DFT results

formula & system & functional & remark & result \\
\hline
gas-phase ion-pair formation e⁻ + BBr3(NCMe) → BBr3⁻ + MeCN⁺ + e⁻ & NCMe: acetonitrile & ωB97M-V//ωB97X-D3(BJ) & not checked against measurements & thermodynamic threshold energy at 0 K 11.53 eV \\
CrB-type HfAl & (111) surface orientation, in-plane transport direction orthogonal to [10$\bar{1}$], no grain boundaries, purely diffuse surface scattering & r2SCAN + a Boltzmann size-effect model & not checked against measurements; its bulk resistivity comes from a calculation that missed its lab check & electrical resistivity as a 5 nm thin film at 295 K 66.8 μΩ·cm; electrical resistivity as a 10 nm thin film at 295 K 54.4 μΩ·cm; electrical resistivity as a 20 nm thin film at 295 K 48.1 μΩ·cm \\
gas-phase negative ion formation via e⁻ + GeH(OH)$_{3}$ → Ge(OH)$_{3}$⁻ + H & - & ωB97M-V//ωB97X-D3(BJ) & not checked against measurements & thermodynamic threshold energy at 0 K 0.93 eV \\
amorphous-phase InGaZnO$_{4}$ & Zn atom (bonded to 4 O; to 5 O without the defect; 2.13 Å from the defect) at an O vacancy (charge 0; the missing O was bonded to 1 In, 1 Ga and 2 Zn; nearest metals In at 1.7 Å, Zn at 1.9 Å, Zn at 2.1 Å, Ga at 2.6 Å and In at 3.3 Å) & r2SCAN & such values missed their lab check; a learned potential made the glass & nuclear quadrupole coupling constant C_Q of ⁶⁷Zn 15.5 MHz; quadrupolar asymmetry parameter η$_{Q}$ 0.75 \\
hydrogenated amorphous silicon carbonitride (SiCN:H) with 21% H (modelled as Si46N32C26H28) & reaction Si-H + HF → Si-F + H2 of one molecule with one Si-H bond, at one 1.49 Å bond picked as typical, with the attacked Si bonded to H at 1.49, N at 1.87, C at 1.88 and C at 1.98 Å, and the leaving H to 1 Si, in the product & r2SCAN+rVV10 & the glass is a bond-switching model & net atomic charge on the attacked Si (Bader) 2.92 e; Bader charge on the F atom of the molecule -0.87 e \\
α-cristobalite SiO2(101) with 4.9 single silanols per nm² & surface O atom (bonded to H and Si, and to Al of the adsorbate; 0.1 Å below the adsorbate-free surface's top heavy atom) beside the adsorbed product of the step O-AlMe2* + NH3 → O-AlMe(NH2)* + CH4 (earlier: AlMe3 monomer binds at O-H and loses Me as CH4), coverage 0.61 per nm² & r2SCAN on r2SCAN+rVV10 geometries & the product may have lower forms & ground-state QTAIM charge of O -1.52 e; final-state Bader charge of O, including the core-hole charge -1.06 e \\
Si$_{0.5}$Ge$_{0.5}$(100)-(2×1) surface with one H on each dimer atom, after I has replaced 3.3 H per nm² & 1.23 nm² slab cell & HSE06//r2SCAN+rVV10 & one random arrangement of the alloy; r2SCAN+rVV10 missed its lab check on level shifts & highest occupied state of the slab's upper half relative to the vacuum level -6.05 eV; LUMO energy of the top half of the slab with respect to the vacuum level -4.25 eV \\
gaseous In(NCO) & name: (isocyanato)indium & ωB97X-D3(BJ) & - & R_In–N 2.108 Å \\
gaseous C6F12O & name: perfluoro(2-methyl-3-pentanone) & ωB97M-V without VV10//ωB97X-D3(BJ) & - & dipole moment μ 0.43 D; orientationally averaged static electronic polarizability 12.7 Å^3 \\
amorphous Ta$_{2}$O$_{5}$ with 4.7 OH per 100 Å² of surface & reaction O-[C3H9Si]* + MoCl5 → O-MoCl4* + [C3H9Si]Cl at a full inhibitor layer of (dimethylamino)trimethylsilane (bound by SiMe3(NMe2) + H* → SiC3H9* + C2H7N; 3.9 per nm²), less one molecule per cell,, 1.27 nm² surface unit cell, gas-phase pressure of 10 Pa & transition-state theory on r2SCAN+rVV10 & not checked against measurements; one patch of a glass that a learned potential made; the slab has a lower form; with estimated vibrations & common logarithm of the net per-site reaction rate in s⁻¹ at 250 °C, competition from other reactions ignored -20.9; common logarithm of the net per-site reaction rate in s⁻¹ at 400 °C, competition from other reactions ignored -16.3; common logarithm of the net per-site reaction rate in s⁻¹ at 550 °C, competition from other reactions ignored -13.2 \\
CH$_{2}$CCH$_{2}$* → CH$_{2}$CCH* + H* on Al/Rh-terminated RhAl(110) & - & RPBE//rev-vdW-DF2 & not checked against measurements & reaction energy with each species adsorbed separately -0.25 eV \\
a-SiCN:H with 39 at.% H (modeled as Si$_{36}$N$_{22}$C$_{28}$H$_{54}$) & one N2 molecule, at the transition state in the bottleneck of one simulation cell, centered 1.78 Å from the nearest atom of the unperturbed glass, shortest contact N···H 2.41 Å & r2SCAN+rVV10 & the glass is a bond-switching model; the top is approximate, as no saddle converged & net AIM charge on the molecule -0.03 e; length of the intramolecular bond (r$_{intra}$) 1.112 Å; maximum host-atom displacement 1.12 Å; strain energy E$_{strain}$ of the host glass 0.19 eV \\